When hafnium tantalum vanadium carbide (Hf2Ta2V3C7) in R-3m, No. 166 is calculated with BLYP (remark: doubtful: it includes the strain energy of another functional's geometry), the ΔE_f is -0.70 eV atom⁻¹.